[r2SCAN+rVV10] Ca1 Pb4 Te5 [C2/m]: net magnetization = 0.0 μ_B/atom
[DFT-r2SCAN] In1 Nb6 Ni1 [Pm-3]: net magnetization = 0.2 μ_B/atom
[DFT-r2SCAN] Na3BiSe3 [P213]: net magnetization = 0.0 μ_B/atom
[DFT-r2SCAN] Zr2CoCuSn2 [P-4m2]: net magnetization = 0.0 μ_B/atom
[DFT-PBEsol] DyMg2Rh3 [P-3m1] (remark: 4f moments left out): net magnetization = 0.0 μ_B/atom
[DFT-r2SCAN] Hf1 K1 Sb1 [P4/nmm]: net magnetization = 0.0 μ_B/atom
[r2SCAN+U] Mo2 O6 Sc1 [P2_1]: net magnetization = 0.0 μ_B/atom
[DFT-HSE06] Cu3 O2 Rb1 [C2/m]: net magnetization = 0.0 μ_B/atom
[DFT-r2SCAN] O3 Pb1 Rb2 [C2/m]: net magnetization = 0.0 μ_B/atom
[DFT-r2SCAN] Ca1 S3 Ta1 [Pnma]: net magnetization = 0.0 μ_B/atom
[r2SCAN+U] Ba4Cu2Sc2O9 [Fmmm]: net magnetization = 0.0 μ_B/atom
[r2SCAN+U] TiNbO3N [C2/m]: net magnetization = 0.0 μ_B/atom
[DFT-r2SCAN] CuGa6AsS5 [P31m]: net magnetization = 0.0 μ_B/atom
[r2SCAN+D4] As5 Bi3 O12 [P1]: net magnetization = 0.0 μ_B/atom
[r2SCAN+rVV10] NiPtS2Br2 [R-3m] (remark: the magnetic order is undecided): net magnetization = 0.3 μ_B/atom
[DFT-r2SCAN] CaPo (calcium polonide) [P6_3/mmc]: net magnetization = 0.0 μ_B/atom